Calculated properties

We ran optB88-vdW//rev-vdW-DF2 on scission of surface-bound Rh(C<sub>2</sub>H<sub>4</sub>)<sub>2</sub> into surface-bound Rh(C<sub>2</sub>H<sub>4</sub>) and C<sub>2</sub>H<sub>4</sub> on Rh(111) (remark: this method puts whole depositions too far uphill) and found that its ΔE of reaction with adsorbates at infinite separation is -0.11 eV.

We ran ωB97M-V//ωB97X-D3(BJ) on the gas-phase dissociation CH3CO⁺ → CH2=C=O⁺ + H (parent molecule: acetyl radical) (remark: not checked against measurements) and found that its reaction energy for dissociation at 0 K is 4.39 eV.

When InP (space group F-43m) doped with 7.3×10²⁰ cm⁻³ Te occupying 3.7% of the P sublattice (non-SOC calculation, ordered array of charge-neutral dopants, undoped r2SCAN+rVV10 cell parameters) is calculated with HSE06 on r2SCAN geometries (remark: this method missed its lab check), the calculated bandgap shift upon doping, measured between the host-like band edges is -0.014 eV.

We ran r2SCAN+rVV10 on a 3-atom Au cluster on Ru(0001), with a quarter layer of O in hcp hollows (2×2) (unreacted with the surface) (remark: this method missed its lab check; the slab's magnetism may be an artefact) and found that its energy of the heaped or upright form less the flat-lying form is 0.55 eV.

When the aqueous cleavage of the Sn-O bond of Sn(OH)3-OGa(OH)2(H2O) (a cluster model of an oxide of In, Ga, Zn or Sn, such as IGZO or ITO) by HF2⁻ (explicit solvation by 3 further H2O, 1 mol dm⁻³ etchant, mechanism in which the metal first coordinates the new ligand) is calculated with ωB97M-V/C-PCM//B3LYP-D4 (remark: this method missed its lab check; the change with temperature is unreliable; the metal has fewer neighbors than in many solids, so may react far more easily than its film; the metal may hold too few waters; ωB97M-V's barriers on metals are below measured ones; forms with a further bridge, which can be much lower, were left out), the log10 of the per-bond transition state theory rate in s⁻¹ at 80 °C in 1 M etchant is 5.1.

We ran ωB97M-V//ωB97X-D3(BJ) on gaseous Y(tBu)Cl2 (name: (tert-butyl)dichloroyttrium) and found that its Y 5s weight in the excess-electron MO of the relaxed anion is 41 %, its Y 4d weight in the excess-electron MO of the relaxed anion is 30 %, its portion of the geometry-optimised anion's extra-electron orbital falling outside the shells occupied in the free atoms is 23 % and its root-mean-square radius of the excess electron's orbital at the optimized anion geometry is 2.3 angstrom.

We ran r2SCAN+rVV10 on tetragonal HfO<sub>2</sub>:Ge (P42/nmc, Ge at 18.8% of cations) (σ = 0, single SQS configuration, Hf<sub>26</sub>Ge<sub>6</sub>O<sub>64</sub>) (remark: the tetragonal cell is distorted, and is tetragonal only on average) and found that its effective coordination number (ECN) of Ge is 4.8, its mean Ge bond length is 1.851 angstrom, its effective coordination number (ECN) of Hf is 6.2, its mean Hf bond length is 2.110 angstrom, its effective coordination number (ECN) of O is 2.7 and its mean O bond length is 2.036 angstrom.

When a free-standing (001) film of 6 cation layers cut from brookite (Pbca) TiO2 (indexed on a 9.2 × 5.4 × 5.1 Å cell, with 5 H2O taken up on each face per 50 Å² cell) is calculated with PBEsol on r2SCAN+rVV10 geometries (remark: the same calculation in r2SCAN+rVV10 missed its lab check), the specific surface energy (mean of both faces, relative to the crystal and free H2O at 0 K) is -0.5 J/m2 and the integral adsorption energy per H<sub>2</sub>O, starting from the uncovered film (negative for exothermic uptake) is -0.968 eV.

When the wet-etch step in which aqueous F⁻ breaks the Ge-O bond of the GeO<sub>2</sub> cluster model Ge(OH)<sub>2</sub>F-OGe(OH)<sub>3</sub> (associative attack at 1 molar etchant, with 3 more water molecules included explicitly) is calculated with PBE0-D3(BJ)/SMD//B3LYP-D4 (remark: this method missed its lab check; the change with temperature is unreliable), the log10 of the per-bond transition state theory rate in s⁻¹ at 80 °C in 1 M etchant is 4.8.

We ran r2SCAN ΔSCF on r2SCAN+rVV10 geometries on an O atom (bonded to C, and to Si of the surface) of intact adsorbed butanal on dried amorphous SiO2, with strained, exposed Si and 1.4 free OH per nm² (coverage 0.69 per nm²) (remark: its lab check passed, but had no case like this; one small patch, and a learned potential made the glass; the surface is metastable, as it has a lower form; at best metastable, as a reacted form is lower; less sure, as electrons probably drifted into a level that the hole pulls down) and found that its O 1s BE (vs. E<sub>vac</sub> of the adsorbate-free surface, one-point calibration to experiment) is 540.57 eV, its O 1s relative binding energy (substrate line set to zero) is 2.40 eV and its O 1s final-state shift vs. the substrate line is -0.25 eV.

When trichloro(cyclopentadienyl)hafnium adsorbed on a full inhibitor layer of bis(dimethylamino)dimethylsilane (bound by SiMe2(NMe2)2 → SiC4H12N* + C2H6N*; 1.3 per nm²) on bare W(110) (1.48 nm² cell) is calculated with transition-state theory on optB88-vdW//r2SCAN+rVV10 (remark: not checked against measurements; with estimated vibrations), the log10 of the rate constant for non-dissociative desorption in s⁻¹ at 150 °C is 11.1 and the log10 of the rate constant for non-dissociative desorption in s⁻¹ at 250 °C is 12.4.

We ran PBE0-D3(BJ)//ωB97X-D3(BJ) on the gas-phase dissociative ionization e⁻ + AlMe(Me-amd) → Al(Me-amd) + CH3⁺ + 2 e⁻ (Me-amd: N,N'-dimethylacetamidinato) (remark: not checked against measurements) and found that its thermochemical reaction threshold ΔE(0 K) is 12.12 eV.

We ran HSE06 on r2SCAN+rVV10 geometries on 4-layer MoS<sub>2</sub> with AbA CaC AbA BaB stacking (stacking written from the bottom layer up, anion sites capitalized) (remark: not checked against measurements) and found that its difference in mean electrostatic potential at the atomic sites (layer 2 minus layer 1, counted from the bottom) is 56.4 mV, its difference in mean electrostatic potential at the atomic sites (layer 3 minus layer 2, counted from the bottom) is -51.1 mV and its difference in mean electrostatic potential at the atomic sites (layer 4 minus layer 3, counted from the bottom) is -7.5 mV.

When an O atom (bonded to 2 Ga and 1 Zn at 1.84 to 1.97 Å) (the lower in coupling of 2 such) in amorphous mixed oxide of indium, gallium and zinc in the atomic proportions 1:1:2 (defect-free, melt-quenched sample 5) is calculated with LAK on r2SCAN geometries (remark: such values missed their lab check; a learned potential made the glass), the ¹⁷O quadrupolar coupling constant C_Q is 3.83 MHz.

We ran PBE0-D3(BJ)//ωB97X-D3(BJ) on the gas-phase ion-pair formation e⁻ + Si(tBu)F2 → Si(tBu)F⁺ + F⁻ + e⁻ (remark: not checked against measurements) and found that its thermochemical reaction threshold ΔE(0 K) is 9.88 eV.

We ran ωB97X-D3(BJ) on the gas-phase formation of Cu(SiH<sub>3</sub>) and HCl from CuCl and SiH<sub>4</sub> by silylation and found that its distance between the Cu and Cl atoms of the reacting bond in the first reactant is 2.08 angstrom, its Mayer bond order (MBO) of the reactive Cu–Cl bond in the first reactant is 0.94, its Hirshfeld charge of Cu in the first reactant is 0.42 e, its H–Si interatomic distance for the bond undergoing reaction in the second reactant is 1.48 angstrom and its Mayer bond order of the reacting H-Si bond in the second reactant is 0.96.

We ran ωB97X-D3(BJ) on gaseous InH3(NMe3) (name: trihydrido(trimethylamine)indium) and found that its zero-point energy E<sub>ZP</sub> is 3.866 eV.

When the reaction Sb (adatom) + Ge (top layer) → Sb (top layer) + Ge (adatom) (an adatom's exchange into the top layer) on 2×1 reconstruction of the clean Ge(001) surface (2.56 nm² slab cell) is calculated with transition-state theory on HSE06-D3(BJ)//r2SCAN+rVV10 (remark: not checked against measurements), the decadic logarithm of the kinetic constant for passing over the barrier, k in s⁻¹, at 300 °C is 6.6, the decadic logarithm of the kinetic constant for passing over the barrier, k in s⁻¹, at 400 °C is 7.5 and the decadic logarithm of the kinetic constant for passing over the barrier, k in s⁻¹, at 500 °C is 8.2.

We ran rev-vdW-DF2 on the elementary step NH<sub>2</sub>* + O* → NH* + OH* on Mo(321) and found that its r(N···H) of the scissile bond in the transition structure is 1.52 angstrom, its d<sub>TS</sub>(H-O), forming bond is 1.11 angstrom, its transition-state imaginary-mode wavenumber with immobile slab atoms, sign dropped is 549 cm-1, its total net Bader charge of the adsorbed species in the TS geometry is -1.56 e and its ZPVE correction to the forward barrier height is -0.14 eV.

When a polar o-phase (Pca21) ZrO<sub>2</sub> (010) film with 6 layers of metal ions and vacuum on both sides (polar axis: c, surface substitution: O by NH, 1 per face, cell area: 27 Å²) is calculated with HSE06 on r2SCAN+rVV10 geometries (remark: not checked against measurements; sensitive to the arrangement of H), the absolute vacuum-level difference between the two surfaces is 0.00 eV and the Δ(E<sub>vac</sub> − E<sub>VBM</sub>) relative to the bare film (bulk VBM, mean of the two faces) is -0.85 eV.

When the (11-20)-oriented 180° domain wall in BN with the wurtzite structure (inversion domain boundary of armchair type, -4% equibiaxial strain ⊥ c) is calculated with r2SCAN+rVV10 (remark: this method missed its lab check), the lattice expansion perpendicular to the wall plane is 2 pm.

We ran transition-state theory on r2SCAN+rVV10 on (cyclopentadienyl)trimethoxohafnium adsorbed on β-Si3N4(0001) with 6.0 OH and 6.0 NH per nm² (1.50 nm² cell) (remark: not checked against measurements; the slab has a lower form) and found that its Arrhenius desorption activation energy of the intact molecule at 250 °C is 1.19 eV, its log10(A<sub>des</sub> / s⁻¹) for molecular desorption at 250 °C is 21.8, its log10 of the rate constant for non-dissociative desorption in s⁻¹ at 150 °C is 7.6, its log10 of the rate constant for non-dissociative desorption in s⁻¹ at 250 °C is 10.3 and its log10 of the rate constant for non-dissociative desorption in s⁻¹ at 350 °C is 12.1.

We ran r2SCAN-D4/SMD//B3LYP-D4 with 12 explicit outer waters on the aqueous half-reaction [Cu(SO4)(H2O)5] + e⁻ ⇌ [Cu(SO4)(H2O)2]⁻ + 3 H2O (ligand, in any protonation state: sulfate) (remark: the method's mean absolute error on like measurements is 0.30 V) and found that its standard reduction potential vs. SHE is -0.07 V.

When the gas-phase dissociative ionization e⁻ + GaMePh → GaMe + Ph⁺ + 2 e⁻ is calculated with r2SCAN-D4//ωB97X-D3(BJ) (remark: not checked against measurements), the thermochemical reaction threshold ΔE(0 K) is 10.09 eV.